Within DD-PBE0 on HSE06 geometries, a Pd atom occupying a Si lattice site (PdSi) in 4H-silicon carbide (P6_3mc) (4H polytype, charge 0, spin 1, on the hexagonal site of Si, about Cs symmetry, nucleus: Si with 4 C at 1.85 to 1.90 Å, 3.11 Å from the atom with the most spin, mean of 2 alike) (remark: the ground state is unsure; the isotropic part lacks core polarization) is found to have an isotropic ²⁹Si hyperfine coupling a of 7.31 MHz and an axial ²⁹Si hyperfine coupling b (A∥ = a + 2b) of -0.17 MHz.